Crystal, System, Theory, Remark, ΔE‡ relative to the adsorbed reactants [eV], Energy of the transition state with respect to the infinitely separated reactants [eV], Reverse barrier height measured from the adsorbed product state [eV]
α-cristobalite SiO2(101) with 4.9 single silanols per nm², "reaction Zn-O-H* + GaMe3 → Zn-O-GaMe2* + CH4 (next cycle's ligand exchange; following O-H* + ZnMe2 → O-ZnMe* + CH4 and then O-ZnMe* + H2O → O-Zn(OH)* + CH4; the grafted Zn is bonded to one O and one OH of the surface), 1.63 nm² cell", RPBE//r2SCAN+rVV10, r2SCAN+rVV10 missed its lab check on barriers; a higher saddle may lie on the way; a lower path may exist, 1.06, 0.87, 1.51